Computed values

Formula & Space group & Case & Theory & Remark & Result \\
\hline
NbPt$_{3}$ & I4/mmm, tetragonal & - & r2SCAN & - & near-Fermi-level density of states (DOS, window half-width ≈ 0.4 eV) 0.510 states/eV per atom \\
Mg4AgIn5 & P4/mmm & neutral Mg-on-In antisite (site 1 of 3), 40-atom cell & PBEsol & - & near-Fermi-level density of states (DOS, window half-width ≈ 0.4 eV) 0.389 states/eV per atom \\
TaRhP & Pnma & - & PBEsol & - & volume 13.9 Å³/atom \\
Sc3Zn4Al2 & C2/m & (110) surface, 7.7 Å film & r²SCAN+D3(BJ)-ATM & - & surface formation energy 1.81 J m-2 \\
K$_{2}$InBiCl$_{6}$ & R3, rhombohedral & neutral K self-interstitial, periodic cell with 30 atoms & r2SCAN & - & largest host-atom relaxation distance 0.755 Å \\
V$_{2}$CdBr$_{6}$ & - & neutral Br vacancy (next to 1 Cd and 2 V) in a sheet, periodic cell with 27 atoms & r2SCAN & not the ground state & net spin magnetisation per cell 17 μ_B; largest on-site spin moment 2.661 μ_B \\
Pt$_{3}$Cu$_{5}$ & Cmmm, orthorhombic & Cd atom occupying a Cu lattice site (site 1 of 3), on 1 of 20 sublattice sites & HSE06 & - & near-Fermi-level density of states (DOS, window half-width ≈ 0.4 eV) 0.350 states/eV per atom \\
hexagonal LaH$_{3}$O$_{3}$ & P6$_{3}$/m, hexagonal & (0001) slab, 3.8 Å thin film & MS1 & - & ionisation energy 5.99 eV \\
CsVSSe$_{2}$ & P$\bar{1}$, triclinic & (100) slab, 10.9 Å thin film & r²SCAN+rVV10 & - & magnetic moment per atom 0.20 μB/atom \\
ordered W$_{0.5}$Mo$_{0.5}$SeTe & P$\bar{3}$m1, trigonal & vanadium atom occupying a W lattice site, on 1 of 6 sublattice sites & optB88-vdW & doubtful & net spin magnetisation per cell 0.197 μ_B; largest on-site spin moment 0.097 μ_B \\
Y4AuCu2Zn & R-3m & Li substituting for Au, 1 in 4 & r²SCAN+SOC & doubtful: it includes the strain energy of another functional's geometry & substitutional energy 2.11 eV \\
stannite Ag$_{2}$CdSnS$_{4}$ & - & - & HSE06 & - & computed largest energy gap near the Fermi level 1.343 eV; computed energy gap between occupied and unoccupied states 1.343 eV \\